{"formula": "the reaction SiH2I2* → SiH2I* + I* on Si-terminated NbSi2(10-12) precovered with 13.7 Si per nm²", "case": "1.53 nm² cell", "xc": "RPBE//rev-vdW-DF2", "remark": "not checked against measurements; the surface itself rearranges; the layer has a lower arrangement that the search missed", "reaction energy relative to isolated adsorbed species, without coadsorbate interactions [eV]": -1.19}
{"formula": "(NH2 + H)/AlN(10-10) at a coverage of one NH2 on each surface Al and one H on each surface N", "case": "reaction N-H* + AlH3(NMe3) → N-AlH2(NMe3)* + H2 (first ligand exchange), 0.93 nm² supercell", "xc": "rev-vdW-DF2//r2SCAN+rVV10", "remark": "r2SCAN+rVV10 missed its lab check on barriers; a higher saddle may lie on the way; a lower path may exist; other bonds change too", "reverse activation energy relative to the adsorbed products [eV]": 1.86}
{"formula": "α-Al2O3", "sg": "R-3c", "case": "Si on Al's site next to interstitial O, charge -3, atom: O with 4 Al at 1.77 to 2.02 Å and 3 O at 2.15 to 2.30 Å, part of the defect", "xc": "r2SCAN", "QTAIM atomic charge of O in the ground state [e]": -1.65, "O Bader charge variation ΔQ with respect to the perfect lattice [e]": 0.02}
{"formula": "a-In–Ga–Zn–O with cation ratio In:Ga:Zn = 2:1:2", "case": "Ga atom (bonded to 4 O; 3.54 Å from the defect) at interstitial H (charge -1; as H on metal; nearest metals In at 1.8 Å, In at 2.2 Å, Ga at 2.7 Å, Zn at 2.8 Å and Ga at 2.9 Å)", "xc": "r2SCAN", "remark": "such values missed their lab check; a learned potential made the glass; usually not the lowest form at this charge", "C_Q (e²qQ/h) of ⁷¹Ga [MHz]": -8.2, "asymmetry parameter of the nuclear quadrupole interaction": 0.60}
{"formula": "C-doped GaSb (F-43m, 6.25% of Sb sites substituted, 1.1×10²¹ cm⁻³)", "case": "without spin-orbit coupling, r2SCAN+rVV10 cell size and shape kept as before doping, periodically spaced neutral dopants", "xc": "r2SCAN", "remark": "not checked against measurements", "free-hole count per dopant": 1}
{"formula": "diamond(111) surface whose top C atoms each carry one H", "case": "ordered monolayer of the alkyne C14H26 (C-H* + R-C≡CH → C-CH=CHR*, R = dodecyl), packing density 5.21 molecules/nm², 2 per supercell", "xc": "optB88-vdW on rev-vdW-DF2 geometries", "remark": "not checked against measurements", "reaction energy per molecule relative to the uncoated surface and gas-phase molecules (negative = favorable) [eV]": -2.57}
{"formula": "amorphous indium zinc oxide with an atomic In:Zn ratio of 5:1", "case": "In atom (neighbours O at 2.18, 2.20, 2.22, 2.26 and 2.32 Å; H at 1.78 Å; nearest metal In at 3.08 Å; 1.78 Å from the defect) at interstitial H (charge -1; as H on metal; nearest metals In at 1.8 Å, In at 2.3 Å, In at 2.5 Å, In at 3.1 Å and In at 3.1 Å)", "xc": "HSE06 ΔSCF on r2SCAN geometries", "remark": "not checked against measurements; a learned potential made the glass; usually not the lowest form at this charge; includes a lasting rearrangement of the glass; without the cell's charged background, about 0.2 eV higher per unit of positive charge", "In 3d XPS binding energy shift vs. the mean over In atoms in the defect-free film [eV]": 0.07}
{"formula": "orthorhombic Mo2C (molybdenum hemicarbide)", "sg": "Pbcn", "case": "Sn_i", "xc": "PBEsol on r2SCAN geometries", "remark": "not checked against measurements", "dissolution energy of Sn, referenced to bulk Sn [eV]": 7.54}
{"formula": "Pd_3 on H-terminated Si(100)-(2×1), one H per dimer atom", "case": "energetically lowest form found, including reactive binding to the surface", "xc": "r2SCAN+rVV10", "remark": "this method missed its lab check; an atom lies within the surface; it reacts with the surface, and a lower structure may well be missing", "energy gain per atom on clustering of isolated adatoms (positive if clustering is favorable) [eV]": 0.02, "binding energy per atom relative to free atoms (positive = bound) [eV]": 4.09}
{"formula": "amorphous SiO2 surface with F at an areal density of 4.1 atoms/nm²", "case": "C atom (bonded to 2 H and 2 C; one of 2 alike) of intact adsorbed BuNH2, at a coverage of 0.69/nm²", "xc": "r2SCAN+rVV10", "remark": "one small patch, and a learned potential made the glass; the surface is metastable, as it has a lower form", "shortest C–H bond length [angstrom]": 1.09, "longest C–H bond length [angstrom]": 1.10, "internuclear distance of the carbon-carbon bond [angstrom]": 1.52, "height above the topmost non-hydrogen atom of the adsorbate-free surface [angstrom]": 1.5}
{"formula": "wurtzite polymorph of Al0.67Sc0.33N with As substituting for 2.08 of every 100 anions", "case": "zero stress, single Al32Sc16N47As SQS, homogeneous polarization switching via the nonpolar h-BN-like phase", "xc": "HSE06 on r2SCAN+rVV10 geometries", "calculated energy gap (at the transition state) [eV]": 2.27}
{"formula": "amorphous In-Zn oxide (In:Zn = 1:5)", "case": "O atom (bonded to 2 In and 2 Zn; 3.90 Å from the defect) at interstitial H (charge +1; as a hydroxyl; nearest metals Zn at 2.4 Å, Zn at 2.4 Å, Zn at 2.5 Å, In at 2.7 Å and Zn at 2.7 Å)", "xc": "r2SCAN", "remark": "such values missed their lab check; a learned potential made the glass", "oxygen-17 quadrupolar coupling C_Q [MHz]": 4.73, "asymmetry parameter of the nuclear quadrupole interaction": 0.55}
{"formula": "β-trisilicon tetranitride", "case": "Mg_Si–Si_N center, charge 0, spin 1/2, on the N site with 3 Si at a mean 1.73 Å, about Cs symmetry, nucleus: N with 3 Si at 1.72 to 1.76 Å, 1.76 Å from the atom with the most spin, mean of 2 alike", "xc": "DD-PBE0 on HSE06 geometries", "isotropic part of the nitrogen-14 hyperfine tensor [MHz]": 17.6, "¹⁴N anisotropic hyperfine constant b (A∥ = a + 2b) [MHz]": 2.35, "quadrupolar coupling constant C_Q for nitrogen-14 [MHz]": -2.16, "net spin within the atom's Voronoi cell [electrons]": 0.048}
{"formula": "InGaZnO4 (indium gallium zinc oxide)", "case": "oxygen recoil atom, layered Ga/Zn-ordered phase, axes b < a < c, first shell 3 In and 1 Zn, N = 182, 0 K, initial velocity ~3° off [100], 60° from the nearest neighbour bond, In atom 3.9 Å along the track at 0.9 Å impact parameter, one trajectory, recoil energy 14.3 eV", "xc": "r2SCAN molecular dynamics", "final N_vac(Ga)": 0.00, "final N_vac(In)": 0.00, "final N_vac(O)": 1, "final N_vac(Zn)": 0.00, "final N_int + N_off-site + N_antisite": 2, "like-atom replacement count": 0.00}
{"formula": "cubic Ir (iridium)", "sg": "Fm-3m", "case": "W randomly substituted for Ir, 5.8 defects per 100 lattice sites", "xc": "r2SCAN on PBEsol geometries", "density of states at the Fermi level [states/(eV atom)]": 0.81}
{"formula": "m-zirconium(IV) oxide", "case": "N_O–N_O center, charge -1, spin 1/2, on the O site with 4 Zr at a mean 2.21 Å and the O site with 4 Zr at a mean 2.21 Å, about Ci symmetry, nucleus: Zr with 6 O at 2.07 to 2.27 Å and 1 N at 2.27 Å, 2.27 Å from the atom with the most spin, mean of 2 alike", "xc": "PBEsol on HSE06 geometries", "remark": "this charge is never the stable one; the isotropic part lacks core polarization", "⁹¹Zr anisotropic hyperfine coupling constant b (A∥ = a + 2b) [MHz]": -3.18}
{"formula": "luzonite Ga0.75Al0.25As", "sg": "P-43m", "case": "Fe_i, ordered phase of the alloy", "xc": "DD-RSH-CAM", "r_min(Fe–As), charge state q = +2 [angstrom]": 2.52, "r_min(Fe–Ga), charge state q = +1 [angstrom]": 2.58, "r_min(Fe–Al), charge state q = 0 [angstrom]": 2.57}
{"formula": "gas-phase reaction RuCl4 + HI → RuCl3I + HCl", "xc": "ωB97X-D3(BJ)", "remark": "a ground state's spin is unsure", "S(products) − S(reactants) at 298 K and 1 bar [J/(mol K)]": 6.3, "zero-point energy correction to the reaction enthalpy [kJ/mol]": 2.3}
{"formula": "amorphous In-Ga-Zn oxide (In:Ga:Zn = 2:1:3)", "case": "H atom (neighbours Zn at 1.75 Å (which has 3 O), In at 2.12 Å (5 O), Zn at 2.15 Å (4 O); nearest O at 2.75 and 2.92 Å) at an O vacancy holding one H (charge -1; as H on metal; the missing O was bonded to 1 In and 3 Zn; nearest metals Zn at 2.0 Å, Zn at 2.2 Å, In at 2.2 Å, Zn at 2.4 Å and Zn at 3.2 Å)", "xc": "LAK on r2SCAN geometries", "remark": "such values missed their lab check, which had only other elements; a learned potential made the glass; it may ionize in a larger cell; metals trap two of the electrons, and in HSE06 such forms are almost never as stable as charge +1", "C_Q (e²qQ/h) of ²H [MHz]": 0.034, "asymmetry parameter of the nuclear quadrupole interaction": 0.73}
{"formula": "C segregant at the O-terminated Ir(111)/SiO2(0001) coincidence interface (SiO2 as α-quartz)", "case": "optimal segregation site, A = 0.83 nm² per solute, coincidence lattice of 13:4 surface meshes, azimuthal rotation 13.9°, SiO2 strained by -0.4% and -0.4%", "xc": "r2SCAN", "remark": "an idealized interface, with no sites tried inside the SiO2; the partner has distorted", "Bader charge of the C solute [e]": 1.38, "atomic volume of the C solute (Voronoi) [Å^3]": 9.9}
{"formula": "third transition state in the aqueous cleavage of the Ti-N bond of Ti(NH2)3-NHTi(NH2)3 (a cluster model of a nitrogen-rich nitride of Ti) by H2O2 (keeping its O-O bond)", "case": "3 further explicit waters, etchant at 1 mol/L, a path on which the metal first binds the new group; at this point: Ti-O forms", "xc": "ωB97M-V/SMD//B3LYP-D4", "Ti–N(leaving group) Wiberg bond index": 0.49, "charge of the central Ti in Knizia's intrinsic atomic orbital scheme [e]": 1.32, "IAO charge q(N) of the leaving atom [e]": -0.93, "forming-bond Ti–O Wiberg index": 0.15}
{"formula": "a Si dangling bond (backed by three Si) near the interface of HfSiO4 on Si(001)", "case": "0.5 Å into the Si from interface 2, the lower (001) face of Si against HfSiO4, total charge 0, reaction: Si• + H2O → Si-OH + H", "xc": "HSE06", "remark": "one path at one site in one model; the released atom ends up bonded, not free; an end point may not be fully relaxed; the path dips below its start; not checked against measurements", "E_FS − E_IS [eV]": -0.17}
{"formula": "tetragonal ZrSiO4 (zirconium(IV) silicate)", "sg": "I41/amd", "case": "Mo_Si", "xc": "G0W0@r2SCAN + r2SCAN relaxation energies", "remark": "less sure for a partly filled d or f shell; a charge may not be stable; an unsure finite-size correction; the carriers may be the host's own; the host's gap may be too narrow; not converged with the cell's size; not checked against measurements", "(4−/3−) defect level above the top of the valence band [eV]": 6.72}
{"formula": "NbP", "sg": "I41md", "case": "free-standing 1.84 nm thick (100) film, 11 atomic layers, 300 K, current along [001]", "xc": "PBEsol + non-self-consistent spin-orbit coupling on rescaled r2SCAN geometries", "remark": "not checked against measurements; functionals differ widely on its moments; very sensitive to the Fermi level", "ballistic conductance per unit width G/W [G₀/nm]": 1.44, "ballistic conductance per unit cross-sectional area [×10¹⁵ S/m²]": 0.0612, "conductance per unit cross section relative to bulk in the ballistic limit": 2.45, "ratio of electrical conductivity to that of the bulk for a common constant relaxation time": 1.19}
{"formula": "gas-phase abstraction Cu(P(CH3)3)(acac) + CH3 → Cu(CH3C(O)CHC(CH2)O)(P(CH3)3) + CH4", "case": "acac: acetylacetonate", "xc": "transition-state theory with Eckart tunneling on ωB97M-V//ωB97X-D3(BJ)", "remark": "not checked against measurements", "base-10 logarithm of the high-pressure-limit probability of reaction per collision at 100 °C": -9.1, "base-10 logarithm of the high-pressure-limit probability of reaction per collision at 200 °C": -8.2, "base-10 logarithm of the high-pressure-limit probability of reaction per collision at 300 °C": -7.5, "base-10 logarithm of the high-pressure-limit probability of reaction per collision at 400 °C": -7.0}
{"formula": "vacancy-compensated La-doped Pca2₁ HfO2, La on 6.25% of cation sites and vacancies on 1.56% of O sites", "case": "(111) layer under equibiaxial strain of 0%, one Hf30La2O63 special quasi-random cell, domain-wall-free switching with interchange of spacer and polar sublayers", "xc": "r2SCAN+rVV10", "remark": "another path to the same state is lower", "V‡ per cation site [Å^3]": 34.49, "calculated energy gap (at the transition state) [eV]": 4.13}
{"formula": "rutile tin(IV) oxide", "case": "Fe_Sn, M_tot = 3 μ_B at q = +1, M_tot = 4 μ_B at q = 0", "xc": "r2SCAN", "remark": "a lower electronic state was found; such energies were too low in their lab check", "vertical photoluminescence energy for electron capture at charge +1 [eV]": 0.47, "vertical valence-band-to-defect transition energy, initial charge +1 [eV]": 1.31}
{"formula": "Cl transfer to the surface (WCl6* → WCl5* + Cl*) on the Si-terminated (112) slab of tetragonal WSi2 with a preadsorbed W layer of 18.5 atoms nm⁻²", "case": "surface cell area 1.24 nm²", "xc": "r2SCAN+rVV10//rev-vdW-DF2", "remark": "the same calculation in rev-vdW-DF2 missed its lab check on clean surfaces' barriers; an adsorbed state may be short-lived; it may split as it lands; the layer is metastable; only an estimate, as no saddle converged", "barrier height from the adsorbed reactant to the transition state [eV]": 0.07, "E_a,rev (from separately adsorbed products) [eV]": 5.03}
{"formula": "wurtzite-structure BeO with 25% of its cation sites occupied by Zn", "case": "zero pressure, one Be36Zn12O48 SQS, single-domain state", "xc": "HSE06", "remark": "not checked against measurements", "elastic constant C11 [GPa]": 352, "elastic constant C12 [GPa]": 129, "elastic constant C13 [GPa]": 110, "elastic constant C33 [GPa]": 374, "elastic constant C44 [GPa]": 103}
{"formula": "Zn-O cleavage step in wet etching of In, Ga, Zn or Sn oxide (e.g. IGZO or ITO) with aqueous HF (cluster model Zn(OH)(H2O)2-OZn(OH)(H2O)2)", "case": "pathway other than the lowest located, new ligand first coordinates at the metal center, 3 additional waters treated explicitly, 1 molar etchant", "xc": "PBE0-D3(BJ)/SMD//B3LYP-D4", "remark": "this method missed its lab check; the metal has fewer neighbors than in many solids, so may react far more easily than its film; the metal may hold too few waters; ωB97M-V's barriers on metals are below measured ones; forms with a further bridge, which can be much lower, were left out", "largest free energy barrier at 25 °C measured from the reactants or any preceding minimum [kJ/mol]": 34.7}
{"formula": "ordered Hf0.5Zr0.5O2", "sg": "Pc", "case": "La_Zr–V_O center, polar orthorhombic phase, Hf and Zr in alternate (001) planes, charge -3, on the O site with 2 Zr at 2.04 to 2.16 Å and 1 Hf at 2.13 Å, atom: O with 2 Hf at 2.09 to 2.21 Å, 1 Zr at 2.16 Å and 1 La at 2.53 Å, 2.5 Å from the defect", "xc": "r2SCAN", "remark": "the vacancy's electrons may be shared out unevenly", "QTAIM atomic charge of O in the ground state [e]": -1.35, "O Bader charge variation ΔQ with respect to the perfect lattice [e]": -0.01}
{"formula": "near-interface N dangling bond back-bonded to two Si for Si3N4 on Si(001)", "case": "1.6 Å into the amorphous Si3N4 from interface 1, total charge 0, reaction: N-H → bare N + H in a nearby bond", "xc": "HISS", "remark": "one path at one site in one model; the bonds that change differ from those named; not checked against measurements", "barrier for the forward reaction [eV]": 2.61}